Crystal & Space group & Functional & Result \\
\hline
C$_{24}$H$_{46}$Cl$_{2}$P$_{2}$Pd & P$\bar{1}$, triclinic & r²SCAN+rVV10 & elastic constant C$_{44}$ 10.1 GPa; elastic constant C$_{55}$ 6.1 GPa; elastic constant C$_{66}$ 10.7 GPa; elastic constant C$_{14}$ -2.3 GPa; elastic constant C$_{15}$ -1.7 GPa; elastic constant C$_{16}$ 1.2 GPa \\
C$_{12}$H$_{14}$CdCl$_{2}$N$_{2}$ & P2$_{1}$/c, monoclinic & r²SCAN+rVV10 & elastic constant C$_{46}$ 4.1 GPa \\
C6H16Cl2N2Pd & Cc & r²SCAN+rVV10 & elastic constant C$_{46}$ -2.5 GPa \\
Zr$_{3}$Ni$_{2}$PtAl$_{3}$ & P$\bar{6}$2m, hexagonal & r²SCAN & elastic constant C$_{11}$ 222 GPa; elastic constant C$_{12}$ 85.3 GPa; elastic constant C$_{13}$ 142 GPa; elastic constant C$_{33}$ 183 GPa; elastic constant C$_{44}$ 83.6 GPa \\
ZrCoPt$_{2}$ & P4/mmm, tetragonal & r²SCAN & elastic constant C$_{11}$ 304 GPa; elastic constant C$_{12}$ 151 GPa; elastic constant C$_{13}$ 151 GPa; elastic constant C$_{33}$ 361 GPa; elastic constant C$_{44}$ 114 GPa; elastic constant C$_{66}$ 154 GPa \\
K$_{2}$BaS$_{12}$O$_{12}$ & P2/c, monoclinic & r²SCAN & elastic constant C$_{11}$ 27.1 GPa; elastic constant C$_{12}$ 9.4 GPa; elastic constant C$_{13}$ 8.0 GPa; elastic constant C$_{22}$ 24.4 GPa; elastic constant C$_{23}$ 11.0 GPa; elastic constant C$_{33}$ 30.6 GPa \\
Ca$_{4}$BiSbO & I4mm, tetragonal & r²SCAN+rVV10 & elastic constant C$_{11}$ 110 GPa; elastic constant C$_{12}$ 26.5 GPa; elastic constant C$_{13}$ 27.8 GPa; elastic constant C$_{33}$ 72.9 GPa; elastic constant C$_{44}$ 30.2 GPa; elastic constant C$_{66}$ 46.0 GPa \\
Ba$_{2}$ZnSbP & P2$_{1}$/m, monoclinic & r²SCAN+rVV10 & elastic constant C$_{46}$ -2.4 GPa \\